Computed values

[HSE06] beta-As2Te3 (R-3m): HSE06 band gap of the free-standing monolayer = 0.98 eV
[r2SCAN] P3SbSn2Zn2 (C2): ε∞ (r2SCAN) = 12.34